Relaxed structures from a DFT study of a Si vacancy near the interface of nitrided SiO2 on Si0.75Ge0.25(110) strained to Si

They can include metastable forms and reference structures, such as a clean host or a free molecule. Learned potentials proposed many of the starting structures, and made any amorphous part.

A periodic cell (Ge24H4N8O68Si130, charge -3, net moment 1 μB), relaxed in r2SCAN:
234
Lattice="10.8886 0 0 0 11.5491 0 -0.7137 -0.4219 31.6983" pbc="T T T"
Si 1.345 7.78 0.525
Si 2.526 5.649 0.679
Si 7.759 1.778 0.866
Si 7.972 5.516 0.93
Si 6.7 7.498 0.911
Si 2.816 9.546 0.885
Si 6.544 11.345 0.928
Si 7.97 9.464 1.024
Si 1.246 11.358 1
Si 2.353 1.893 1.092
Si 6.513 3.708 1.144
Si 1.073 3.861 1.104
Ge 10.796 7.617 2.626
Si 9.312 1.792 2.728
Si 3.776 5.733 2.737
Si 9.314 5.705 2.837
Ge 5.311 7.544 2.87
Si 3.956 9.507 2.899
Si 9.344 9.524 2.903
Si 5.228 11.437 2.881
Si 10.72 11.428 2.897
Si 3.789 1.756 2.95
Ge 5.107 3.757 3.004
Si 10.599 3.767 2.954
Si 7.948 1.821 4.699
Si 2.506 5.685 4.728
Si 1.135 7.577 4.741
Si 1.143 3.772 4.817
Si 7.985 5.695 4.803
Ge 2.519 9.507 4.817
Si 6.584 11.472 4.803
Ge 2.473 1.8 4.907
Si 6.62 3.767 4.855
Si 6.597 7.566 4.875
Ge 7.97 9.515 4.86
Si 1.092 11.424 4.87
Ge 9.279 1.807 6.716
Si 3.874 5.675 6.68
Si 9.319 5.71 6.74
Si 10.683 7.613 6.715
Si 5.283 3.787 6.787
Ge 10.705 3.777 6.792
Si 5.233 7.594 6.786
Si 3.892 9.522 6.791
Si 9.313 9.51 6.83
Si 5.277 11.424 6.781
Si 10.661 11.413 6.79
Ge 3.91 1.833 6.863
Ge 1.142 -0.092 8.749
Si 6.611 -0.113 8.727
Si 7.933 1.822 8.712
Si 6.588 3.743 8.732
Ge 2.54 5.687 8.682
Ge 7.96 5.692 8.708
Si 1.136 7.619 8.672
Si 6.56 7.625 8.746
Si 2.53 9.506 8.719
Si 2.519 1.851 8.806
Si 1.155 3.745 8.765
Si 7.964 9.516 8.759
Ge 5.221 -0.111 10.701
Si 10.644 -0.088 10.708
Si 3.844 1.839 10.738
Si 9.279 1.844 10.662
Si -0.182 3.714 10.693
Ge 5.213 3.792 10.687
Si 3.819 5.721 10.695
Ge 9.358 5.688 10.708
Si -0.149 7.642 10.671
Si 5.228 7.589 10.686
Si 3.851 9.481 10.673
Si 9.33 9.52 10.687
Si 1.192 -0.113 12.583
Si 7.873 1.885 12.579
Si 1.215 3.792 12.578
Si 1.212 7.558 12.595
Si 2.532 9.509 12.621
Si 6.603 -0.065 12.679
Si 2.514 1.821 12.682
Si 6.456 3.781 12.726
Ge 7.886 5.7 12.672
Si 6.475 7.628 12.69
Ge 7.947 9.503 12.656
Ge 2.743 5.673 12.844
Ge -0.183 -0.138 14.534
Ge 9.296 1.84 14.492
Si -0.192 3.76 14.457
Si -0.164 7.585 14.521
Si 3.981 9.522 14.507
Si 5.275 -0.089 14.638
Si 3.9 1.838 14.624
Si 4.928 3.962 14.568
Si 9.357 5.676 14.565
Si 5.064 7.429 14.555
Si 9.347 9.481 14.614
Ge 2.929 5.482 15.946
Si 6.475 3.742 16.319
Si 1.22 3.782 16.302
Ge 1.443 7.489 16.313
Si 6.628 7.706 16.316
Si 2.597 9.568 16.401
Si 1.128 -0.157 16.532
Si 2.415 1.798 16.481
Ge 7.908 1.845 16.494
Ge 7.884 5.682 16.476
Si 6.618 -0.175 16.64
Si 8.089 9.514 16.611
Si 3.957 5.644 18.104
Si -0.099 3.798 18.206
Si 9.461 5.708 18.25
Si 5.251 7.568 18.161
Si 5.247 3.737 18.276
Si 0.081 7.473 18.269
Si 3.767 1.799 18.399
Si 9.382 1.901 18.375
Si 3.822 9.385 18.398
Si -0.227 -0.066 18.487
Si 5.097 -0.098 18.513
Si 9.546 9.372 18.524
O 0.974 3.983 19.48
O 6.385 3.964 19.507
H 8.576 1.973 19.632
O 3.209 5.875 19.586
O 2.779 8.945 19.64
O 5.98 7.512 19.656
O 0.726 0.244 19.814
O 9.1 5.933 19.887
N 0.683 7.104 19.94
O 8.707 9.01 19.927
O 5.649 0.406 20.064
N 3.179 1.434 20.093
Si 1.88 8.085 20.691
Si 1.682 1.06 20.811
Si 10.323 6.347 20.896
Si 4.637 1.298 21.007
Si 1.082 3.92 21.089
Si 6.025 4.042 21.079
Si 3.47 5.699 21.167
Si 5.952 7.147 21.212
O 4.997 2.841 21.354
Si 8.591 8.448 21.437
O 0.927 2.356 21.482
N 5.216 5.558 21.485
O 2.543 4.441 21.617
O 1.129 9.235 21.584
O 7.459 7.323 21.708
N -0.187 4.891 21.782
O 7.36 3.599 21.922
N 2.854 7.175 21.865
O 9.871 7.557 21.901
O 2.012 0.129 22.093
O 5.193 8.293 22.096
O 8.334 9.758 22.347
O 4.684 0.652 22.498
O 8.263 0.915 22.501
Si 1.744 10.224 22.687
Si 3.832 8.128 22.944
Si 7.832 2.438 22.966
O 3.119 9.553 23.23
Si 10.037 4.508 23.323
Si 8.07 11.025 23.282
O 9.211 3.099 23.549
O 9.007 5.654 23.835
Si 5.541 0.755 23.857
O 6.515 2.099 23.926
O 0.721 10.401 23.905
O 6.567 11.04 23.908
O 0.488 4.478 24.261
O 4.234 7.573 24.435
O 9.086 10.873 24.53
O 6.758 6.841 24.705
O 4.455 0.674 25.079
Si 8.172 6.157 25.124
Si -0.315 10.622 25.084
Si 5.337 6.988 25.463
Si 0.927 5.195 25.625
O 0.796 6.831 25.604
O 0.064 0.405 25.938
O 4.829 5.531 25.904
O 9.048 7.301 25.861
O 2.396 4.65 26.05
H 7.89 5.036 26.031
O -0.214 9.316 26.052
Si -0.371 7.731 26.345
Si 4.162 -0.067 26.485
O 4.995 10.121 26.5
O -0.231 4.765 26.682
Si 3.834 4.697 26.827
O 5.564 7.741 26.901
O 2.633 11.061 26.894
O 4.643 3.302 27.043
Si -0.421 0.797 27.427
O 8.98 0.157 27.582
Si 5.637 9.177 27.631
O 4.733 0.823 27.699
O -0.436 2.379 27.681
O -0.282 7.469 27.942
O 7.163 9.67 27.858
Si -0.173 3.927 28.044
Si 4.845 2.302 28.306
O 3.586 5.331 28.303
Si 1.916 10.732 28.329
O 0.633 0.146 28.48
O 1.504 9.188 28.581
Si 8.217 10.667 28.561
O 1.288 4.148 28.676
O 9.632 4.534 29.078
O 4.818 9.22 29.059
O 6.204 2.292 29.182
Si 0.695 7.887 29.158
O 9.366 9.75 29.225
O 3.636 2.696 29.284
Si 2.324 5.214 29.328
O 1.755 6.709 29.424
O 2.979 11.052 29.524
O 7.442 0.001 29.666
O 8.604 2.391 29.968
Si 7.26 1.531 30.19
Si 4.01 10.01 30.251
Si 9.15 3.83 30.455
H 2.7 0.982 30.733
N -0.092 8.042 30.691
Si 3.432 3.104 30.84
Si 9.689 9.361 30.76
N 2.647 4.65 30.91
O 8.104 4.799 31.212
O 3.122 9.072 31.237
O 4.989 10.89 31.18
N 2.62 1.739 31.404
O -0.486 3.48 31.386
H 5.101 7.119 31.408
O 8.29 8.96 31.434
O 4.884 3.355 31.479
O -0.55 10.68 31.453

A periodic cell (Ge24H4N8O68Si130, charge -2), relaxed in r2SCAN:
234
Lattice="10.8886 0 0 0 11.5491 0 -0.7137 -0.4219 31.6983" pbc="T T T"
Si 1.356 7.777 0.523
Si 2.53 5.644 0.687
Si 7.768 1.766 0.866
Si 6.719 7.48 0.926
Si 2.834 9.535 0.885
Si 6.555 11.332 0.934
Si 7.991 5.499 0.956
Si 7.981 9.451 1.042
Si 1.268 11.35 1.002
Si 2.383 1.882 1.097
Si 1.093 3.842 1.116
Si 6.528 3.696 1.158
Ge 10.819 7.599 2.638
Si 9.332 1.771 2.727
Si 3.794 5.712 2.758
Si 9.345 5.683 2.856
Ge 5.333 7.521 2.883
Si 3.979 9.485 2.903
Si 9.368 9.505 2.917
Si 5.252 11.414 2.896
Si 10.744 11.409 2.904
Si 3.814 1.732 2.961
Ge 5.125 3.734 3.018
Si 10.625 3.741 2.971
Si 7.979 1.792 4.705
Si 1.171 3.74 4.834
Si 2.527 5.66 4.754
Si 8.019 5.666 4.818
Si 1.161 7.554 4.756
Ge 2.55 9.481 4.825
Si 6.617 11.441 4.814
Ge 2.5 1.769 4.919
Si 6.652 3.739 4.856
Si 6.631 7.537 4.879
Ge 8.004 9.486 4.877
Si 1.12 11.395 4.876
Ge 9.315 1.77 6.721
Si 3.913 5.639 6.706
Si 10.723 7.578 6.739
Ge -0.147 3.739 6.812
Si 5.32 3.748 6.787
Si 9.358 5.675 6.755
Si 5.268 7.562 6.788
Si 3.931 9.489 6.796
Si 9.35 9.473 6.847
Si 5.317 11.39 6.795
Si 10.697 11.377 6.8
Ge 3.947 1.796 6.868
Si 7.981 1.778 8.722
Si 6.635 3.699 8.719
Ge 2.575 5.641 8.715
Ge 7.998 5.652 8.717
Si 1.185 7.582 8.698
Si 6.601 7.587 8.74
Si 2.583 9.465 8.729
Ge 1.194 11.409 8.75
Si 6.651 11.395 8.744
Si 2.573 1.8 8.818
Si 1.204 3.691 8.784
Si 8.004 9.476 8.777
Si -0.179 -0.139 10.708
Si 9.35 1.778 10.657
Si -0.137 3.667 10.706
Ge 5.281 3.717 10.679
Ge 9.412 5.642 10.706
Si 3.918 5.664 10.702
Si -0.114 7.601 10.689
Si 5.281 7.563 10.682
Si 3.888 9.445 10.694
Si 9.379 9.482 10.701
Ge 5.289 11.381 10.735
Si 3.892 1.778 10.757
Si 1.204 -0.145 12.617
Si 7.993 1.782 12.587
Si 6.632 3.672 12.635
Si 6.605 7.574 12.623
Si 2.559 9.489 12.641
Si 6.678 -0.14 12.72
Si 2.554 1.773 12.695
Si 1.185 3.693 12.651
Ge 2.589 5.638 12.697
Ge 7.995 5.638 12.693
Si 1.195 7.574 12.664
Ge 8.067 9.438 12.712
Si 5.2 3.733 14.471
Si 5.25 7.567 14.512
Ge -0.176 -0.184 14.574
Si 3.898 1.774 14.648
Ge 9.337 1.819 14.557
Si -0.109 3.726 14.612
Si 9.417 5.623 14.629
Si 3.952 9.527 14.553
Si 5.306 -0.123 14.654
Si 0.011 7.451 14.716
Si 9.457 9.37 14.705
Ge 3.796 5.653 14.866
Si 6.489 3.713 16.382
Si 1.387 3.933 16.401
Si 6.638 7.669 16.397
Si 2.352 1.822 16.478
Ge 7.91 1.818 16.548
Ge 7.891 5.653 16.51
Si 2.598 9.569 16.474
Si 1.12 -0.164 16.556
Ge 1.69 7.348 16.631
Si 8.079 9.498 16.622
Si 6.612 -0.189 16.665
Si 3.471 5.818 17.851
Si 4.929 3.845 18.117
Si 5.085 7.571 18.11
Si -0.097 3.79 18.181
Si 9.466 5.705 18.268
Si 0.04 7.515 18.321
Si 3.678 1.792 18.387
Si 9.367 1.915 18.419
Si -0.264 -0.058 18.505
Si 5.091 -0.044 18.54
Si 9.492 9.387 18.549
Si 3.812 9.469 18.462
O 5.987 4.182 19.391
O 0.922 4.01 19.491
O 3.182 5.89 19.531
O 5.835 7.355 19.573
H 8.528 1.96 19.656
O 2.731 9.002 19.661
O 0.66 0.233 19.85
O 9.069 5.938 19.888
O 8.62 9.052 19.929
N 0.626 7.146 19.983
O 5.632 0.479 20.073
N 3.11 1.409 20.076
Si 1.819 8.143 20.713
Si 1.614 1.077 20.829
Si 10.264 6.382 20.924
Si 4.566 1.322 21.004
Si 5.862 4.093 21.007
Si 1.018 3.952 21.095
Si 3.388 5.745 21.128
Si 5.857 7.143 21.161
O 4.873 2.875 21.327
Si 8.497 8.475 21.436
O 0.868 2.384 21.48
N 5.111 5.591 21.525
O 2.476 4.486 21.598
O 7.371 7.332 21.626
O 1.065 9.289 21.599
O 7.257 3.587 21.726
N -0.236 4.931 21.798
N 2.793 7.217 21.849
O 9.777 7.593 21.91
O 5.129 8.341 22.002
O 1.943 0.178 22.129
O 8.182 0.944 22.436
O 8.221 9.774 22.351
O 4.614 0.666 22.486
Si 1.705 10.261 22.707
Si 7.732 2.48 22.845
Si 3.8 8.168 22.904
O 3.099 9.595 23.197
Si 9.969 4.533 23.321
Si 8.014 11.073 23.26
O 9.088 3.154 23.455
Si 5.481 0.807 23.838
O 6.427 2.171 23.829
O 8.967 5.695 23.846
O 6.526 11.111 23.921
O 0.717 10.393 23.952
O 0.403 4.449 24.281
O 4.221 7.619 24.388
O 9.069 10.93 24.477
O 6.722 6.863 24.696
O 4.415 0.723 25.078
Si 8.118 6.161 25.139
Si -0.362 10.634 25.087
Si 5.294 7.017 25.436
Si 0.872 5.192 25.626
O 0.727 6.829 25.588
O 4.765 5.567 25.872
O 8.984 7.278 25.924
O 0.033 0.403 25.953
O 2.349 4.659 26.045
H 7.817 5.017 26.011
O -0.309 9.318 26.048
Si -0.426 7.731 26.353
Si 4.148 -0.033 26.483
O 5.004 10.168 26.494
O -0.259 4.771 26.712
Si 3.796 4.72 26.81
O 5.516 7.769 26.876
O 2.628 11.072 26.907
O 4.629 3.336 27.037
Si -0.436 0.796 27.444
O 8.964 0.161 27.601
Si 5.623 9.198 27.615
O 4.716 0.857 27.698
O -0.445 2.377 27.701
O -0.287 7.479 27.95
O 7.157 9.66 27.857
Si -0.178 3.924 28.065
Si 4.844 2.336 28.297
O 3.562 5.35 28.291
Si 1.912 10.739 28.339
O 0.623 0.143 28.493
O 1.506 9.191 28.589
Si 8.201 10.662 28.567
O 1.285 4.141 28.694
O 4.81 9.238 29.049
O 9.638 4.529 29.113
O 6.207 2.311 29.175
Si 0.695 7.891 29.16
O 9.351 9.754 29.244
O 3.647 2.729 29.292
Si 2.318 5.216 29.333
O 1.741 6.707 29.445
O 2.97 11.059 29.542
O 7.413 -0.003 29.667
O 8.605 2.378 29.981
Si 7.25 1.531 30.18
Si 4.01 10.013 30.251
Si 9.159 3.81 30.477
H 2.727 0.99 30.735
N -0.087 8.047 30.702
Si 3.449 3.116 30.849
Si 9.694 9.364 30.771
N 2.655 4.658 30.921
O 8.12 4.78 31.244
O 3.134 9.061 31.239
O 4.989 10.879 31.197
N 2.651 1.741 31.415
O -0.483 3.444 31.412
H 5.115 7.096 31.427
O 4.898 3.37 31.499
O 8.306 8.954 31.462
O -0.539 10.68 31.467

A periodic cell (Ge24H4N8O68Si130, charge -1, net moment 1 μB), relaxed in r2SCAN:
234
Lattice="10.8886 0 0 0 11.5491 0 -0.7137 -0.4219 31.6983" pbc="T T T"
Si 1.355 7.786 0.528
Si 2.53 5.652 0.686
Si 7.764 1.78 0.87
Si 7.983 5.519 0.945
Si 6.712 7.501 0.918
Si 2.825 9.55 0.893
Si 6.546 11.35 0.929
Si 7.973 9.471 1.036
Si 1.258 11.363 1.002
Si 2.368 1.896 1.1
Si 1.086 3.86 1.116
Si 6.526 3.712 1.156
Ge 10.81 7.628 2.631
Si 9.325 1.8 2.729
Si 3.794 5.74 2.751
Si 9.337 5.713 2.847
Ge 5.327 7.552 2.876
Si 3.974 9.516 2.906
Si 9.36 9.535 2.911
Si 5.244 11.446 2.892
Si 10.734 11.439 2.902
Si 3.806 1.764 2.961
Ge 5.121 3.763 3.016
Si 10.615 3.772 2.971
Si 7.972 1.833 4.705
Si 2.518 5.7 4.741
Si 1.154 7.595 4.742
Si 6.609 -0.065 4.808
Si 1.163 3.782 4.831
Si 8.011 5.707 4.81
Ge 2.542 9.522 4.821
Ge 2.491 1.811 4.914
Si 6.645 3.779 4.854
Si 6.625 7.578 4.871
Ge 7.993 9.528 4.866
Si 1.114 11.436 4.87
Ge 9.31 1.823 6.719
Si 3.906 5.69 6.687
Si 9.353 5.727 6.744
Si 10.715 7.632 6.719
Si 5.309 3.798 6.783
Ge 10.733 3.792 6.809
Si 5.259 7.614 6.777
Si 3.924 9.544 6.788
Si 9.343 9.528 6.83
Si 5.307 11.446 6.787
Si 10.689 11.43 6.792
Ge 3.935 1.848 6.862
Ge 1.179 -0.077 8.746
Si 6.643 -0.084 8.733
Si 7.975 1.844 8.719
Si 6.623 3.758 8.716
Ge 2.562 5.704 8.684
Ge 7.987 5.71 8.702
Si 6.599 7.649 8.722
Si 1.179 7.651 8.67
Si 2.581 9.534 8.724
Si 2.558 1.864 8.81
Si 1.193 3.755 8.782
Si 7.99 9.544 8.753
Si -0.138 7.68 10.639
Si -0.2 -0.067 10.702
Ge 5.29 -0.068 10.731
Si 3.873 1.853 10.747
Si 9.335 1.86 10.663
Si -0.146 3.739 10.711
Ge 5.268 3.787 10.679
Si 3.919 5.744 10.652
Ge 9.401 5.712 10.688
Si 5.279 7.637 10.662
Si 3.899 9.529 10.685
Si 9.352 9.557 10.677
Si 1.192 -0.082 12.604
Si 8.025 1.91 12.63
Si 1.205 3.771 12.644
Ge 2.562 5.734 12.612
Si 6.586 7.634 12.612
Si 1.157 7.667 12.602
Si 2.555 9.559 12.616
Si 6.684 -0.018 12.716
Si 2.549 1.833 12.694
Si 6.596 3.767 12.655
Ge 7.989 5.702 12.678
Ge 8.008 9.54 12.665
Si 5.157 3.817 14.512
Si 5.225 7.641 14.504
Si 3.945 9.612 14.53
Ge -0.181 -0.106 14.561
Si 3.911 1.829 14.64
Ge 9.439 1.958 14.595
Si 9.412 5.717 14.611
Si -0.125 7.629 14.592
Si 5.327 -0.063 14.655
Si 0.03 3.922 14.673
Si 9.35 9.5 14.651
Ge 3.704 5.788 14.786
Ge 1.54 7.492 16.348
Si 6.521 3.696 16.376
Si 6.578 7.622 16.415
Si 2.564 9.646 16.427
Si 1.112 -0.066 16.542
Ge 7.947 1.814 16.529
Si 2.449 1.871 16.517
Ge 7.9 5.648 16.496
Si 1.567 4.042 16.597
Si 8.038 9.469 16.622
Si 6.62 -0.191 16.674
Si 3.466 5.39 17.96
Si 4.929 7.391 18.059
Si 5.1 3.663 18.207
Si -0.052 3.779 18.24
Si 9.484 5.679 18.244
Si 0.088 7.459 18.275
Si 3.747 1.675 18.43
Si 9.393 1.907 18.403
Si 3.752 9.356 18.417
Si -0.25 -0.072 18.498
Si 9.527 9.353 18.505
Si 5.104 -0.185 18.558
O 6.157 4.057 19.451
O 5.67 7.211 19.529
O 0.92 3.961 19.573
O 3.157 5.65 19.584
O 2.701 8.932 19.645
H 8.603 2.048 19.662
O 0.677 0.192 19.84
O 9.089 5.873 19.859
O 8.667 9.016 19.884
N 0.64 7.076 19.951
O 5.621 0.327 20.101
N 3.133 1.344 20.101
Si 1.822 8.062 20.718
Si 1.63 1.011 20.844
Si 10.269 6.312 20.91
Si 4.59 1.221 21.032
Si 5.927 4.001 21.058
Si 5.829 7.051 21.122
Si 1.013 3.877 21.179
Si 3.395 5.614 21.189
O 4.931 2.775 21.316
Si 8.495 8.423 21.383
O 0.869 2.3 21.514
N 5.127 5.488 21.536
O 7.365 7.274 21.477
O 1.07 9.195 21.618
O 2.471 4.386 21.712
O 7.302 3.53 21.813
N -0.251 4.875 21.82
N 2.816 7.128 21.83
O 9.764 7.532 21.872
O 5.145 8.249 21.992
O 1.96 0.086 22.118
O 8.191 9.707 22.308
O 4.633 0.598 22.52
O 8.207 0.879 22.463
Si 1.719 10.178 22.718
Si 7.772 2.406 22.914
Si 3.819 8.087 22.903
O 3.122 9.516 23.177
Si 8.021 10.99 23.257
Si 9.967 4.493 23.361
O 9.127 3.087 23.518
Si 5.503 0.738 23.874
O 6.457 2.094 23.877
O 8.948 5.645 23.86
O 6.541 11.034 23.934
O 0.755 10.333 23.976
O 0.42 4.439 24.288
O 4.229 7.551 24.387
O 9.093 10.819 24.45
O 6.732 6.842 24.708
O 4.426 0.679 25.097
Si -0.342 10.586 25.096
Si 8.124 6.138 25.163
Si 5.305 6.981 25.456
Si 0.889 5.175 25.639
O 0.749 6.812 25.603
O 0.013 0.381 25.936
O 4.787 5.53 25.891
O 9.006 7.263 25.914
O 2.363 4.634 26.049
H 7.823 5.009 26.052
O -0.282 9.293 26.08
Si -0.408 7.705 26.37
Si 4.144 -0.064 26.506
O 4.99 10.132 26.509
O -0.255 4.755 26.709
Si 3.805 4.69 26.824
O 5.517 7.743 26.89
O 2.618 11.057 26.912
O 4.629 3.303 27.046
Si -0.449 0.781 27.431
O 8.949 0.147 27.59
Si 5.617 9.172 27.633
O 4.717 0.826 27.719
O -0.451 2.363 27.689
O 7.148 9.645 27.873
O -0.289 7.447 27.965
Si -0.183 3.908 28.064
Si 4.842 2.309 28.311
O 3.561 5.33 28.298
Si 1.899 10.725 28.343
O 0.607 0.127 28.482
O 1.498 9.177 28.595
Si 8.198 10.652 28.57
O 1.278 4.13 28.698
O 9.628 4.521 29.101
O 4.802 9.223 29.065
O 6.206 2.295 29.185
Si 0.692 7.877 29.171
O 9.355 9.746 29.239
O 3.644 2.711 29.3
Si 2.313 5.204 29.337
O 1.743 6.697 29.456
O 2.955 11.051 29.545
O 7.425 -0.011 29.68
O 8.608 2.377 29.992
Si 7.257 1.525 30.187
Si 4.002 10.014 30.256
Si 9.15 3.818 30.474
H 2.718 0.986 30.747
N -0.09 8.047 30.71
Si 9.693 9.366 30.77
Si 3.445 3.111 30.854
N 2.65 4.651 30.926
O 8.109 4.792 31.234
O 4.981 10.893 31.194
O 3.13 9.069 31.255
N 2.647 1.739 31.425
O -0.491 3.471 31.415
H 5.103 7.119 31.423
O 4.894 3.372 31.5
O 8.302 8.965 31.461
O -0.543 10.686 31.465

A periodic cell (Ge24H4N8O68Si130, charge -1, net moment 1 μB), relaxed in r2SCAN:
234
Lattice="10.8886 0 0 0 11.5491 0 -0.7137 -0.4219 31.6983" pbc="T T T"
Si 1.343 7.773 0.525
Si 2.516 5.639 0.692
Si 7.756 1.769 0.875
Si 7.953 5.503 0.94
Si 6.682 7.482 0.92
Si 2.809 9.54 0.889
Si 6.542 11.337 0.937
Si 7.955 9.446 1.03
Si 1.234 11.346 1.006
Si 2.338 1.882 1.089
Si 1.065 3.852 1.115
Si 6.503 3.69 1.159
Ge 10.787 7.596 2.626
Si 9.307 1.772 2.729
Si 3.768 5.712 2.763
Si 9.307 5.684 2.843
Si 3.777 1.734 2.949
Ge 5.299 7.524 2.88
Si 3.95 9.488 2.905
Si 9.335 9.5 2.909
Si 5.22 11.418 2.888
Si 10.708 11.406 2.905
Ge 5.092 3.732 3.014
Si 10.591 3.747 2.968
Si 7.94 1.794 4.692
Si 1.122 7.552 4.74
Si 1.133 3.742 4.83
Si 2.489 5.66 4.754
Si 7.973 5.664 4.802
Ge 2.51 9.479 4.816
Si 6.578 11.443 4.804
Ge 2.459 1.768 4.905
Si 6.609 3.736 4.854
Si 6.59 7.536 4.877
Ge 7.96 9.485 4.862
Si 1.082 11.392 4.873
Ge 9.271 1.77 6.699
Si 3.868 5.638 6.71
Si 9.309 5.672 6.734
Si 10.67 7.576 6.709
Si 5.271 3.744 6.785
Ge 10.692 3.74 6.801
Si 5.223 7.559 6.785
Si 3.887 9.487 6.785
Si 9.301 9.472 6.832
Si 5.27 11.389 6.778
Si 10.646 11.375 6.789
Ge 3.897 1.793 6.858
Si 7.933 1.778 8.69
Si 6.581 3.696 8.718
Ge 2.513 5.641 8.71
Ge 7.947 5.646 8.696
Si 1.123 7.581 8.662
Si 6.552 7.58 8.738
Si 2.522 9.46 8.705
Ge 1.132 11.403 8.743
Si 6.601 11.396 8.724
Si 2.507 1.799 8.799
Si 1.145 3.69 8.774
Si 7.949 9.475 8.759
Si 9.295 1.779 10.618
Si -0.176 7.604 10.642
Si 3.823 1.78 10.732
Si -0.185 3.664 10.706
Ge 5.206 3.72 10.673
Ge 9.361 5.637 10.678
Si 3.846 5.666 10.704
Si 5.215 7.556 10.676
Si 3.825 9.436 10.663
Si 9.305 9.478 10.69
Si -0.238 11.402 10.707
Ge 5.199 11.381 10.686
Si 7.871 1.769 12.486
Si 1.163 -0.164 12.612
Si 1.16 3.677 12.649
Si 6.531 3.685 12.645
Ge 7.923 5.623 12.644
Si 6.52 7.544 12.628
Si 1.126 7.588 12.605
Si 2.53 9.475 12.626
Si 6.562 -0.136 12.66
Si 2.515 1.756 12.689
Ge 2.525 5.651 12.717
Ge 7.937 9.455 12.669
Ge 9.212 1.757 14.413
Si -0.272 3.675 14.505
Si 3.961 9.522 14.526
Si 3.869 1.787 14.642
Si 5.146 3.77 14.551
Si 9.347 5.632 14.558
Si -0.182 7.545 14.562
Si 5.229 7.533 14.583
Si 9.304 9.421 14.645
Ge -0.22 11.352 14.561
Si 5.283 -0.11 14.653
Ge 3.673 5.692 14.937
Si 6.519 3.698 16.425
Ge 1.432 7.441 16.354
Si 2.61 9.485 16.419
Si 2.387 1.664 16.498
Ge 7.908 1.781 16.469
Ge 8.01 5.593 16.541
Si 6.645 7.568 16.484
Si 1.123 11.258 16.539
Si 0.641 3.179 16.583
Si 8.042 9.463 16.642
Si 6.604 -0.213 16.666
Si 9.794 2.126 17.867
Si 1.117 4.857 18.073
Si 3.469 5.595 18.129
Si 5.034 3.766 18.227
Si 9.758 5.868 18.169
Si 5.031 7.457 18.165
Si 0.101 7.775 18.327
Si 3.706 1.748 18.422
Si 3.818 9.406 18.439
Si 5.095 -0.099 18.532
Si -0.23 0.038 18.482
Si 9.476 9.539 18.574
H 9.445 2.932 19.074
O 6.09 4.137 19.479
O 1.176 4.097 19.556
O 5.763 7.294 19.637
O 2.817 9.002 19.711
O 0.658 0.3 19.845
O 3.332 5.828 19.78
O 9.276 5.84 19.771
N 0.737 7.192 19.94
O 8.604 9.117 19.921
O 5.64 0.418 20.065
N 3.148 1.383 20.101
Si 1.638 1.095 20.844
Si 1.919 8.139 20.77
Si 10.367 6.378 20.872
Si 4.61 1.28 21.028
Si 5.937 4.05 21.094
Si 1.138 3.99 21.165
Si 5.906 7.103 21.227
O 4.924 2.833 21.351
Si 3.49 5.709 21.368
Si 8.539 8.478 21.41
O 0.916 2.419 21.47
O 7.453 7.293 21.554
O 1.147 9.281 21.642
N 5.22 5.546 21.678
O 7.334 3.53 21.77
O 2.556 4.468 21.834
N -0.15 4.962 21.8
O 9.842 7.601 21.813
N 2.869 7.228 21.952
O 1.948 0.191 22.141
O 5.228 8.309 22.095
O 8.261 9.733 22.374
O 4.68 0.626 22.504
O 8.263 0.907 22.474
Si 1.77 10.274 22.746
Si 7.817 2.44 22.896
Si 3.88 8.203 22.987
O 3.193 9.648 23.212
Si 10.024 4.552 23.319
Si 8.07 11.034 23.291
O 9.174 3.149 23.466
O 8.996 5.705 23.815
Si 5.539 0.772 23.867
O 6.499 2.129 23.863
O 6.581 11.074 23.945
O 0.796 10.389 24.001
O 0.452 4.476 24.279
O 4.265 7.661 24.473
O 9.13 10.88 24.494
O 6.756 6.858 24.719
O 4.458 0.693 25.09
Si 8.166 6.161 25.131
Si -0.302 10.625 25.123
Si 5.344 7.013 25.492
Si 0.912 5.196 25.64
O 0.782 6.834 25.609
O 4.796 5.563 25.899
O 9.038 7.284 25.9
O 0.053 0.414 25.971
H 7.886 5.008 25.996
O 2.381 4.65 26.06
O -0.248 9.316 26.087
Si -0.379 7.726 26.369
Si 4.158 -0.053 26.497
O 4.981 10.127 26.516
O -0.242 4.772 26.701
Si 3.822 4.714 26.833
O 5.576 7.748 26.933
O 2.628 11.082 26.911
O 4.648 3.327 27.054
Si -0.426 0.81 27.46
O 8.973 0.174 27.612
Si 5.633 9.192 27.648
O 4.736 0.841 27.705
O -0.436 2.391 27.712
O 7.157 9.689 27.865
O -0.266 7.457 27.963
Si -0.18 3.941 28.067
Si 4.844 2.32 28.312
O 3.576 5.345 28.312
Si 1.913 10.745 28.345
O 0.628 0.153 28.51
O 1.503 9.2 28.601
Si 8.211 10.675 28.577
O 1.276 4.174 28.706
O 9.619 4.544 29.098
O 4.819 9.231 29.08
O 6.198 2.302 29.201
Si 0.705 7.893 29.175
O 9.354 9.746 29.24
O 3.631 2.709 29.29
Si 2.326 5.229 29.348
O 1.772 6.729 29.472
O 2.976 11.062 29.541
O 7.433 -0.001 29.692
O 8.601 2.388 29.988
Si 7.254 1.533 30.196
Si 4.005 10.018 30.263
Si 9.136 3.833 30.467
H 2.684 0.977 30.731
N -0.097 8.041 30.707
Si 3.421 3.099 30.846
Si 9.676 9.35 30.77
N 2.648 4.652 30.933
O 8.082 4.793 31.227
O 4.978 10.897 31.203
O 3.12 9.077 31.254
N 2.6 1.734 31.404
O -0.507 3.491 31.412
H 5.069 7.098 31.428
O 4.869 3.33 31.504
O 8.283 8.935 31.453
O -0.574 10.669 31.478
